Within r2SCAN shifted to the HSE06 gap, Cs2AgAuH6 (space group I4/mmm) is found to have a refractive index extrapolated to infinite wavelength of 1.99, an optical permittivity ε_opt of 3.98, a n at 589 nm of 2.11, a long-wavelength refractive-index anisotropy of 0.180, a birefringence at 589 nm of 0.249 and an Abbe number (νd) of 10.

La2PbAt2 (space group P-3m1) was studied in r2SCAN+rVV10 shifted to the HSE06 gap, where its refractive index extrapolated to infinite wavelength equals 3.55, its optical permittivity ε_opt equals 12.6, its n at 589 nm equals 2.57, its long-wavelength refractive-index anisotropy equals 0.738, its birefringence at 589 nm equals 1.042 and its absorption threshold for vertical transitions at α = 1 μm⁻¹ equals 0.70 eV.

Within r2SCAN+U+rVV10 shifted to the HSE06 gap, CrRe2O8 (space group C2/m) is found to have a refractive index extrapolated to infinite wavelength of 2.73, an optical permittivity ε_opt of 7.44, a long-wavelength refractive-index anisotropy of 1.192, a birefringence at 589 nm of 1.828, an absorption threshold for vertical transitions at α = 1 μm⁻¹ of 1.18 eV and a computed onset–gap separation (E_onset − E_gap) of 0.11 eV.

Within r2SCAN+rVV10 shifted to the HSE06 gap, NaSCN·2H2O (space group P-1) is found to have a refractive index extrapolated to infinite wavelength of 1.65, an optical permittivity ε_opt of 2.72, a n at 589 nm of 1.68, a long-wavelength refractive-index anisotropy of 0.365, a birefringence at 589 nm of 0.405 and an Abbe number (νd) of 30.

Within r2SCAN+rVV10 shifted to the HSE06 gap, Cs4SeF2 (space group Cmcm) is found to have a refractive index extrapolated to infinite wavelength of 1.81, an optical permittivity ε_opt of 3.28, a n at 589 nm of 1.88, a long-wavelength refractive-index anisotropy of 0.025, a birefringence at 589 nm of 0.038 and an Abbe number (νd) of 14.

K2CrO3 (space group C2/c) was studied in r2SCAN+U shifted to the HSE06 gap, where its refractive index extrapolated to infinite wavelength equals 1.82, its optical permittivity ε_opt equals 3.30, its n at 589 nm equals 1.86, its long-wavelength refractive-index anisotropy equals 0.141, its birefringence at 589 nm equals 0.159 and its Abbe number (νd) equals 28.

Within r2SCAN shifted to the HSE06 gap, Zr2CoIrBi2 (space group Pm) is found to have a refractive index extrapolated to infinite wavelength of 4.17, an optical permittivity ε_opt of 17.4, a n at 589 nm of 5.56, a long-wavelength refractive-index anisotropy of 0.016, a birefringence at 589 nm of 0.108 and an absorption threshold for vertical transitions at α = 1 μm⁻¹ of 1.53 eV.

Within r2SCAN shifted to the HSE06 gap, NaLaP2O7 (space group Pnma) is found to have a refractive index extrapolated to infinite wavelength of 1.63, an optical permittivity ε_opt of 2.65, a n at 589 nm of 1.64, a long-wavelength refractive-index anisotropy of 0.016, a birefringence at 589 nm of 0.018 and an Abbe number (νd) of 74.

YPSe2S2 (space group P-1) was studied in r2SCAN+rVV10 shifted to the HSE06 gap, where its refractive index extrapolated to infinite wavelength equals 2.39, its optical permittivity ε_opt equals 5.72, its n at 589 nm equals 2.55, its long-wavelength refractive-index anisotropy equals 0.193, its birefringence at 589 nm equals 0.254 and its absorption threshold for vertical transitions at α = 1 μm⁻¹ equals 2.59 eV.

Within r2SCAN+U+rVV10 shifted to the HSE06 gap, Mg5MnCl12 (space group C2/m) is found to have a refractive index extrapolated to infinite wavelength of 1.73, an optical permittivity ε_opt of 2.98, a n at 589 nm of 1.75, a long-wavelength refractive-index anisotropy of 0.028, a birefringence at 589 nm of 0.030 and an Abbe number (νd) of 50.

Within r2SCAN+U shifted to the HSE06 gap, SmFeGe2O7 (space group P21/c) is found to have a refractive index extrapolated to infinite wavelength of 1.90, an optical permittivity ε_opt of 3.61, a n at 589 nm of 1.94, a long-wavelength refractive-index anisotropy of 0.093, a birefringence at 589 nm of 0.105 and an Abbe number (νd) of 31.

Within r2SCAN+rVV10 shifted to the HSE06 gap, Ca4SbAsBr2 (space group P2/m) is found to have a refractive index extrapolated to infinite wavelength of 2.43, an optical permittivity ε_opt of 5.92, a n at 589 nm of 2.80, a long-wavelength refractive-index anisotropy of 0.072, a birefringence at 589 nm of 0.250 and an absorption threshold for vertical transitions at α = 1 μm⁻¹ of 1.84 eV.

Li(H2SO4)3(HSO4) (space group P1) was studied in r2SCAN+rVV10 shifted to the HSE06 gap, where its refractive index extrapolated to infinite wavelength equals 1.56, its optical permittivity ε_opt equals 2.44, its n at 589 nm equals 1.57, its long-wavelength refractive-index anisotropy equals 0.066, its birefringence at 589 nm equals 0.068 and its Abbe number (νd) equals 90.

Within r2SCAN+U shifted to the HSE06 gap, Mn3Cr2Sn(PO4)6 (space group P1) is found to have a refractive index extrapolated to infinite wavelength of 1.94, an optical permittivity ε_opt of 3.75, a n at 589 nm of 1.69, a long-wavelength refractive-index anisotropy of 0.167, a birefringence at 589 nm of 0.735 and an absorption threshold for vertical transitions at α = 1 μm⁻¹ of 1.47 eV.

Rb3NaCu2P2 (space group Pm) was studied in r2SCAN+rVV10 shifted to the HSE06 gap, where its refractive index extrapolated to infinite wavelength equals 2.52, its optical permittivity ε_opt equals 6.35, its n at 589 nm equals 3.14, its long-wavelength refractive-index anisotropy equals 0.450, its birefringence at 589 nm equals 1.127 and its absorption threshold for vertical transitions at α = 1 μm⁻¹ equals 1.83 eV.

Within r2SCAN+rVV10 shifted to the HSE06 gap, K3La2CeTe6 (space group C2/m) is found to have a refractive index extrapolated to infinite wavelength of 2.25, an optical permittivity ε_opt of 5.06, a n at 589 nm of 2.37, a long-wavelength refractive-index anisotropy of 0.124, a birefringence at 589 nm of 0.160 and an absorption threshold for vertical transitions at α = 1 μm⁻¹ of 3.61 eV.

C11H10AuCl4N (space group P-1) was studied in r2SCAN+rVV10 shifted to the HSE06 gap, where its refractive index extrapolated to infinite wavelength equals 1.97, its optical permittivity ε_opt equals 3.87, its n at 589 nm equals 2.08, its long-wavelength refractive-index anisotropy equals 0.566, its birefringence at 589 nm equals 0.701 and its absorption threshold for vertical transitions at α = 1 μm⁻¹ equals 2.62 eV.

Within r2SCAN+rVV10 shifted to the HSE06 gap, BaLaBi2Se6 (space group P21/c) is found to have a refractive index extrapolated to infinite wavelength of 3.38, an optical permittivity ε_opt of 11.4, a n at 589 nm of 4.42, a long-wavelength refractive-index anisotropy of 0.508, a birefringence at 589 nm of 1.404 and an absorption threshold for vertical transitions at α = 1 μm⁻¹ of 1.48 eV.

Within r2SCAN shifted to the HSE06 gap, Li6NBr3 (space group Fm-3m) is found to have a refractive index extrapolated to infinite wavelength of 1.86, an optical permittivity ε_opt of 3.45, a n at 589 nm of 1.92, an Abbe number (νd) of 18, an absorption threshold for vertical transitions at α = 1 μm⁻¹ of 3.53 eV and a computed onset–gap separation (E_onset − E_gap) of 0.15 eV.

AgInS2 (space group Pna21) was studied in r2SCAN shifted to the HSE06 gap, where its refractive index extrapolated to infinite wavelength equals 2.45, its optical permittivity ε_opt equals 5.98, its n at 589 nm equals 2.65, its long-wavelength refractive-index anisotropy equals 0.024, its birefringence at 589 nm equals 0.076 and its absorption threshold for vertical transitions at α = 1 μm⁻¹ equals 1.68 eV. As measured, AgInS2 (chalcopyrite, I-42d) has a refractive index of 2.5.

cubic CsSrCl3 (space group Pm-3m) was studied in r2SCAN+rVV10 shifted to the HSE06 gap, where its refractive index extrapolated to infinite wavelength equals 1.61, its optical permittivity ε_opt equals 2.59, its n at 589 nm equals 1.63, its Abbe number (νd) equals 47, its absorption threshold for vertical transitions at α = 1 μm⁻¹ equals 6.62 eV and its computed onset–gap separation (E_onset − E_gap) equals 0.21 eV.

Within r2SCAN shifted to the HSE06 gap, Cu2Ti3P6TeO24 (space group R3) is found to have a refractive index extrapolated to infinite wavelength of 1.95, an optical permittivity ε_opt of 3.81, a n at 589 nm of 2.36, a long-wavelength refractive-index anisotropy of 0.171, a birefringence at 589 nm of 0.484 and an absorption threshold for vertical transitions at α = 1 μm⁻¹ of 2.13 eV.

Within r2SCAN+rVV10 shifted to the HSE06 gap, Cs6RaBr8 (space group R-3) is found to have a refractive index extrapolated to infinite wavelength of 1.66, an optical permittivity ε_opt of 2.75, a n at 589 nm of 1.68, a long-wavelength refractive-index anisotropy of 0.001, a birefringence at 589 nm of 0.001 and an Abbe number (νd) of 37.

La3CuGeSe7 (space group P63) was studied in r2SCAN+rVV10 shifted to the HSE06 gap, where its refractive index extrapolated to infinite wavelength equals 2.75, its optical permittivity ε_opt equals 7.56, its n at 589 nm equals 3.02, its long-wavelength refractive-index anisotropy equals 0.067, its birefringence at 589 nm equals 0.100 and its absorption threshold for vertical transitions at α = 1 μm⁻¹ equals 2.51 eV.